Formula & Symmetry & Theory & Near-Fermi-level density of states (DOS, window half-width ≈ 0.2 eV) [states/eV per atom] \\
\hline
CaZn4 & I4/mmm & MS1 & 0.472 \\